{"formula": "CdGa4Se7", "sg": "C2/c", "xc": "AM05", "remark": "doubtful: the gap is so narrow that the bands may be crossed or inverted", "computed minimum vertical band gap [eV]": 0.043}